YScAu2Ge2 (space group P3m1) | r2SCAN | volume: 19.8 Å³/atom
ordered CdSe0.6Te0.4 (space group Imm2) | PBEsol | volume: 30.5 Å³/atom
V4Cr3Ru (space group Pmmm) | HSE06 | volume: 12.2 Å³/atom
Ti2Co3Ir2Pt (space group C2/m) | PBEsol | volume: 12.8 Å³/atom